HSE06-D3(BJ)//r²SCAN+rVV10 predicts that the reaction Hf(CF3COO)3* + F* → Hf vacancy + HfF(CF3COO)3(g) at a top Hf atom (originally bonded to 6 F; already out on the surface, 6.3 Å from its lattice site) on F-covered monoclinic HfO2(-111), 18.3 F atoms/nm² (with surface reconstruction, 1.31 nm² surface cell) (remark: not checked against measurements; includes a rearrangement of the surface; the surface has many rebuilt forms, and lower ones may exist; the surface is metastable, as it has a lower form) has a desorption energy of the etching product of 4.04 eV.
HSE06-D3(BJ)//r²SCAN+rVV10 predicts that the reaction La(CH3COO)3* → La vacancy + La(CH3COO)3(g) at a top La atom (originally bonded to 8 Cl) on LaCl3(10-10) (1.96 nm² cell) (remark: not checked against measurements) has a desorption energy of the etching product of 5.20 eV.
HSE06-D3(BJ)//r²SCAN+rVV10 gives the reaction Al(NMe2)3* → Al vacancy + Al(NMe2)3(g) at a top Al atom (originally bonded to 6 F) on 6-coordinate surface site on α-AlF3(01-12) (1.92 nm² supercell) (remark: not checked against measurements) a desorption energy of the etching product of 4.82 eV.
HSE06-D3(BJ)//r²SCAN+rVV10 predicts that the reaction ZrH2* + 2 F* → Zr vacancy + ZrH2F2(g) at a top Zr atom (originally bonded to 6 F) on (-111)-oriented β-ZrF4 surface (1.80 nm² supercell) (remark: not checked against measurements) has a desorption energy of the etching product of 2.83 eV.